Computed values

According to PBE, wurtzite indium phosphide(112̄0) (8.4 Å film) has a specific surface energy of 0.52 J m-2. Measurements on InP (F-43m) find a surface energy of 0.86 J/m² (single crystal, (110) face, indentation bend fracture).
At the r2SCAN level, the (100) surface of TiPtSi2 (Pmn21) (8.1 Å film) (remark: doubtful: it includes the strain energy of another functional's geometry) shows a specific surface energy of 1.08 J m-2.
According to PET-OMat-S (machine-learned potential), the (10-10) surface of PtPdSi (P-62m) (5.6 Å film) has a specific surface energy of 1.52 J m-2.
At the PBE level, rhombohedral ordered PbS₀.₆Se₀.₂Te₀.₂(112̄0) (R3m) (4.3 Å film) (remark: doubtful: it includes the strain energy of another functional's geometry) shows a specific surface energy of 0.16 J m-2.
According to PET-MAD-S 1.6 (machine-learned potential), rhombohedral VTaC₂(101̄0) (R3̄m) (4.4 Å film) has a specific surface energy of 3.77 J m-2.
At the PBEsol level, monoclinic Sc₃In₂GaN₆(010) (C2/m) (14.4 Å film) shows a specific surface energy of 2.07 J m-2.
According to MACE-MPA-0 (machine-learned potential), trigonal ordered PbS₀.₅Se₀.₅(112̄0) (P3m1) (5.0 Å film) has a specific surface energy of 0.14 J m-2.
According to PBEsol, the (110) surface of Ta2N (I41/amd) (7.7 Å film) has a specific surface energy of 3.32 J m-2.
At the r2SCAN level, the (110) surface of B2 AlRu (Pm-3m) (10.6 Å film) (remark: doubtful: it includes the strain energy of another functional's geometry) shows a specific surface energy of 2.47 J m-2.
According to PET-OMat-S (machine-learned potential), monoclinic PdNi₂(001) (C2/c) (8.4 Å film) has a specific surface energy of 1.65 J m-2.
According to SevenNet-0 (machine-learned potential), the (101) surface of La2BiO2 (I4/mmm) (7.7 Å film) has a specific surface energy of 0.47 J m-2.
According to PBEsol, orthorhombic ordered In₀.₈Ga₀.₂P(100) (Imm2) (8.2 Å film) has a specific surface energy of 0.70 J m-2.